{"compound": "Ba6IrN", "space_group": "C2/m", "method": "r2SCAN+rVV10", "intraband plasma frequency [eV]": 1.22, "RMS Fermi velocity [×10⁵ m/s]": 2.14, "ρ0 × λ [×10⁻¹⁶ Ω m²]": 75.9, "lowest plasma frequency ωp [eV]": 0.84, "maximum plasma energy ħω_p [eV]": 1.51, "ρλ product along the best axis [×10⁻¹⁶ Ω m²]": 53.3}
{"compound": "MnTi3S6", "space_group": "P-31c", "method": "r2SCAN+SOC", "m_orb(Mn) for M ∥ c [Bohr magnetons]": 0.005, "Mn orbital moment for magnetization along [1 −1 0] [Bohr magnetons]": 0.009}
{"compound": "C6H16Br6N4O4Re", "space_group": "P-1", "method": "r2SCAN+SOC", "m_orb(Re) for M ∥ [−0.53 1 0.22] [Bohr magnetons]": -0.055, "m_orb(Re) for M ∥ [−0.47 −0.38 1] [Bohr magnetons]": -0.054}
{"compound": "stannite Cu2HgGeS4", "space_group": "I-42m", "system": "N on S's site", "method": "DD-RSH-CAM", "charge-state transition level (-1/0) referenced to the VBM [eV]": 0.93, "charge-state transition level (-1/0) under the CBM [eV]": 0.51}